Computed values

Calculations on Ba3Cu2ScInO5Te2 (Cmce) with HSE yield a calculated least direct gap of 1.60 eV, a calculated band gap with spin-orbit coupling of 1.37 eV, a density of 6.48 g/cm³ and an energy above competing phases of -7 meV/atom.